Calculated properties

compound & symmetry & system & theory & remark & result & experimental value \\
\hline
Cu3Au-type MnNi3 & - & (111) face, t_film = 6.2 Å & PBE & - & total magnetic moment per atom 1.36 μB per atom & - \\
trigonal NaTiWO4 & P3m1 & nanosheet, 1 monolayer & r2SCAN+D3(BJ) & - & energy of cleavage 0.66 J m⁻² & - \\
TiSe & - & slab model of the (001) surface, approx. thickness 9 Å, B instead of the outermost Se & PBE & - & work function Φ 4.22 eV & - \\
2H-PbI2 & - & nanosheet, 1 monolayer & PBE+D3(BJ) & - & mean distance to the closest neighbouring atom 3.245 angstrom; z_max − z_min of the atomic positions 3.813 angstrom; lattice constant a 4.548 angstrom & - \\
orthorhombic InAl2N3 & Cmc2_1 & C incorporated on the N sublattice (3-fold site), doped with 5.56% carbon & PBE & - & cell spin magnetic moment 1 μB; largest on-site spin moment 0.328 μB & - \\
B1 PbTe & - & (001) face, t_film = 19.7 Å & PBE & - & surface energy γ 0.15 J m⁻² & - \\
orthorhombic ordered In0.8Ga0.2P & Imm2 & - & PET-OMAD-S (machine-learned potential) & - & Hill shear modulus 32.15 GPa; E_VRH 83.08 GPa & - \\
orthorhombic TiPtSi2 & Pmn2_1 & (100) face, t_film = 8.0 Å & LDA+SOC & - & near-Fermi-level density of states (DOS, window half-width ≈ 0.2 eV) 0.513 states/eV per atom & - \\
ZrTaC2 & P4/mmm & - & PBEsol & doubtful: it includes the strain energy of another functional's geometry & ΔEf -0.80 eV/atom & - \\
rhombohedral Sr3LaSi8 & R32 & As incorporated on the Si sublattice (site 1 of 2), 1 of 16 replaced & r²SCAN & - & ΔE_sub -0.30 eV & - \\
InGa2Al3N6 & Cm & neutral Al vacancy (site 2 of 3), 24-atom cell, from the pure elements & PBE & - & E_f 8.78 eV & - \\
Si2N2O & - & slab model of the (110) surface, approx. thickness 9 Å, Sb instead of the outermost N & PBEsol & - & electron affinity χ 4.32 eV & - \\
hexagonal CaLaSn & P6_3/mmc & - & PBE & doubtful: the cell and its end members may not have kept one structure & alloy formation enthalpy from the P63/mmc parent compounds La2Sn and Ca2Sn 12.43 meV/atom & - \\
monoclinic Na8Tl2ClF7Br2 & Pm & - & PBEsol & - & effective mass of electrons 0.73 m₀ & - \\
cubic AlN & F-43m & (110) face, t_film = 7.7 Å & HSE06@PBE & - & electron affinity χ 2.81 eV & AlN (P63mc): electron affinity = 1.9 eV \\
trigonal Ge2Sb2Te5 & - & neutral Ge self-interstitial, calculated in a cell of 36 atoms & rVV10 & - & maximum change in position of a host atom 0.310 angstrom & - \\